amorphous InGaZnO4, O atom (bonded to 1 In and 2 Ga; to 1 In and 3 Ga without the defect; 1.78 Å from the defect) at an O vacancy (charge +2; the missing O was bonded to 2 Ga and 1 Zn; nearest metals Ga at 2.3 Å, Zn at 2.4 Å, Ga at 2.4 Å, Ga at 3.1 Å and In at 3.5 Å); LAK on r²SCAN geometries (remark: such values missed their lab check; a learned potential made the glass); ¹⁷O NMR quadrupolar coupling parameter C_Q -4.47 MHz
amorphous In-Ga-Zn oxide (In:Ga:Zn = 2:1:1), O atom (neighbours Zn at 1.95 Å (which has 4 O), In at 2.03 Å (6 O), In at 2.06 Å (5 O); 2.58 Å from the defect) at interstitial H (charge -1; as H on metal; nearest metals Ga at 1.6 Å, In at 2.1 Å, Ga at 2.9 Å, Ga at 3.3 Å and Ga at 3.7 Å); DFT (r2SCAN) (remark: such values missed their lab check; a learned potential made the glass; usually not the lowest form at this charge; includes a lasting rearrangement of the glass); ¹⁷O NMR quadrupolar coupling parameter C_Q 5.25 MHz; EFG asymmetry parameter η 0.47
a-InGaZnO (In:Ga:Zn = 5:1:3), O atom (bonded to 3 In and 1 Zn at 2.09 to 2.38 Å), defect-free, quenched sample 3; HSE06 on r²SCAN geometries (remark: such values missed their lab check; a learned potential made the glass); ¹⁷O NMR quadrupolar coupling parameter C_Q -1.16 MHz
amorphous In-Ga-Zn oxide (In:Ga:Zn = 1:3:2), O atom (bonded to 1 In, 1 Ga and 2 Zn at 1.88 to 2.21 Å), defect-free, quenched sample 7; r²SCAN with semicore states (remark: such values missed their lab check; a learned potential made the glass); ¹⁷O NMR quadrupolar coupling parameter C_Q -2.26 MHz
amorphous InZnO_x (In/Zn = 1/1), O atom (bonded to 1 In and 2 Zn; 3.92 Å from the defect) at interstitial H (charge +1; as a hydroxyl; nearest metals In at 2.5 Å, In at 2.7 Å, In at 2.7 Å, Zn at 2.8 Å and Zn at 2.9 Å); LAK on r²SCAN geometries (remark: such values missed their lab check; a learned potential made the glass; includes a lasting rearrangement of the glass); ¹⁷O NMR quadrupolar coupling parameter C_Q 3.82 MHz
a-InGaZnO (In:Ga:Zn = 2:1:2), O atom (bonded to 2 In, 1 Ga and 1 Zn at 1.89 to 2.18 Å), defect-free, quenched sample 1; DFT (r2SCAN) (remark: such values missed their lab check; a learned potential made the glass); ¹⁷O NMR quadrupolar coupling parameter C_Q -1.41 MHz; EFG asymmetry parameter η 0.32
a-InGaZnO (In:Ga:Zn = 1:2:1), O atom (bonded to 1 In, 1 Ga and 1 Zn at 1.83 to 2.19 Å), defect-free, quenched sample 2; HSE06 on r²SCAN geometries (remark: such values missed their lab check; a learned potential made the glass); ¹⁷O NMR quadrupolar coupling parameter C_Q 3.71 MHz